Calculated properties

r²SCAN molecular dynamics predicts that one impact of a neutral 42 eV Ar atom on (0001) plane of graphite (incident along the normal, on a line that passes 0.70 Å from C at the top and 0.72 Å from C at the top, slab at 0 K, at the moment of the greatest force on the projectile) (remark: one trajectory, not a mean) has a force on the bombarding species of 33.5 eV/Å, a projectile–nearest C distance of 1.50 Å, a projectile depth d below the host's uppermost atom (d < 0 above it) of -1.01 Å and a kinetic energy carried by the projectile of 16.09 eV. r²SCAN molecular dynamics gives one impact of a neutral 6.8 eV Xe atom on bare Pt(111) surface (incident at 45° from the normal, on a line that passes 0.44 Å from Pt at the top and 1.89 Å from Pt at the top, slab at 0 K, at the moment of the greatest force on the projectile) (remark: one trajectory, not a mean) a force on the bombarding species of 9.7 eV/Å, a projectile–nearest Pt distance of 2.21 Å, a projectile depth d below the host's uppermost atom (d < 0 above it) of -1.82 Å and a kinetic energy carried by the projectile of 3.01 eV. r²SCAN molecular dynamics gives one impact of a neutral 25 eV H atom on Br-terminated Si(100)-(2×1) (one Br per dimer atom) (incident along the normal, on a line that passes 0.93 Å from Br 2.1 Å above the top and 0.70 Å from Si at the top, slab at 0 K, at the moment of the greatest force on the projectile) (remark: one trajectory, not a mean) a force on the bombarding species of 28.4 eV/Å, a projectile–nearest Br distance of 1.03 Å and a kinetic energy carried by the projectile of 20.61 eV. r²SCAN molecular dynamics predicts that one impact of a neutral 15 eV He atom on bare W(100) surface (incident along the normal, on a line that passes 1.19 Å from W at the top and 1.11 Å from W 1.5 Å below the top, slab at 0 K, at the moment of the greatest force on the projectile) (remark: one trajectory, not a mean) has a force on the bombarding species of 35.9 eV/Å, a projectile–nearest W distance of 1.22 Å, a projectile depth d below the host's uppermost atom (d < 0 above it) of -0.07 Å and a kinetic energy carried by the projectile of 4.17 eV. r²SCAN molecular dynamics predicts that one impact of a neutral 35 eV Ar atom on rearranged form of amorphous SiO2 with F (incident along the normal, on a line that passes 0.56 Å from F 1.4 Å below the top and 0.92 Å from Si 2.3 Å below the top, slab at 0 K, at the moment of the greatest force on the projectile) (remark: one trajectory, not a mean; a learned potential made the glass) has a force on the bombarding species of 34.4 eV/Å, a projectile–nearest F distance of 1.52 Å and a projectile depth d below the host's uppermost atom (d < 0 above it) of 0.25 Å.